Simulation summary

Task: estimate the scalar-relativistic MP2 result for a two-atom system of uncharged Be and W in free space (lowest state found, referenced to the free atoms) (remark: not checked against measurements).
Answer: interaction energy (0.45 Å apart) 646.2 eV, interaction energy (0.5 Å apart) 470.8 eV and interaction energy (0.6 Å apart) 265.1 eV

Task: estimate the scalar-relativistic CCSD(T) result for an isolated H⁰–H⁰ atom pair (lowest state found, referenced to the free atoms) (remark: not checked against measurements).
Answer: interaction energy (0.05 Å apart) 237.1 eV, interaction energy (0.07 Å apart) 155.4 eV, interaction energy (0.1 Å apart) 94.82 eV, interaction energy (0.125 Å apart) 67.10 eV, interaction energy (0.15 Å apart) 49.05 eV and interaction energy (0.2 Å apart) 27.44 eV